According to r2SCAN+D3(BJ), MgMoN₂ in No. 166 (in the MgTiN₂ lattice) has a DOS within ~0.2 eV of E_F of 0.311 states/eV per atom and an average Fermi velocity of 4.102 10⁵ m/s.

At the PBEsol+DMFT level, Ti₃PO₂ in No. 164 shows a largest persistent d-electron local moment in the paramagnet of 0.389 μ_B, a max. d-shell μ_inst of 1.597 μ_B and a quasi-particle mass in units of the bare band mass of 1.399.

At the r2SCAN meta-GGA level, La₂Au₂CuPt₃ in No. 8 ((001) in-plane biaxial strain of -1.2%) (remark: doubtful) shows a DOS within ~0.2 eV of E_F of 0.309 states/eV per atom.

According to PBEsol+DMFT, BaCr3O4 in Cmmm (on the lattice of BaMn3O4) has a largest persistent d-electron local moment in the paramagnet of 3.841 μ_B and a max. d-shell μ_inst of 3.908 μ_B.

At the DFT (PBEsol) level, lanthanum polonide in No. 225 shows a heat of formation of -1.3 eV atom⁻¹.

According to TASK, ordered MnIr₂In₀.₅Al₀.₅ in No. 123 has a DOS within ~0.2 eV of E_F of 0.435 states/eV per atom, a degree of spin polarisation around E_F of 66.81 % and a highest spin moment of any atom of 4.167 μ_B.

According to DFT (PBEsol), TaTiCo₆ in No. 25 (under biaxial strain of +2% in the (001) plane, other dimensions fixed) has a net magnetic moment μ of 0.6 μ_B/atom.

According to r2SCAN meta-GGA, La₂Au₃Sn₆ in No. 107 (in the La₂Cu₃Sn₆ lattice) has a mean nearest-neighbor separation of 2.811 angstrom and an average distance from the Au site to its first coordination shell of 2.717 angstrom.

According to r2SCAN meta-GGA, BaRhSeO₆ in No. 149 (remark: doubtful) has a heat of formation of -1.4 eV atom⁻¹.

At the HSE12 level, ZrSi₄C₅ in No. 156 shows a calculated minimum direct band gap of 1.935 eV.

At the PET-OMat-S (machine-learned potential) level, SrCu₂SiTe₄ in No. 23 shows a lowest q = 0 optical phonon frequency ν_opt (minus sign if imaginary) of -43.30 cm-1.

At the r2SCAN meta-GGA level, ordered Ga₀.₂Al₀.₈P₀.₂As₀.₈ in No. 44 shows a cell volume per atom of 22 Å3/atom.

According to rVV10, C₁₆H₄Br₄N₄ in No. 2 ((100) in-plane biaxial strain of +1.2%) (remark: doubtful) has a hole effective mass (harmonic mean over directions) of 1.112 m_e.

According to DFT (PBEsol), TaNb₂MoCo₈ in No. 156 (remark: without LO-TO splitting) has a highest Γ-point phonon frequency of 382 cm-1.

According to MACE-MPA-0 (machine-learned potential), Ti₂TaMn₃ in No. 123 has a cell volume per atom of 14 Å3/atom.

According to r2SCAN+D3(BJ), Ti2TaS2Se4 in P3m1 has a DOS within ~0.2 eV of E_F of 0.328 states/eV per atom.